First-principles data

- Cs2SnI6 (space group Fm-3m): r2SCAN+D3 calculated band gap 0.34 eV
- rhombohedral AgBiP2Se6 (space group R-3): HSEsol E_form -0.24 eV per atom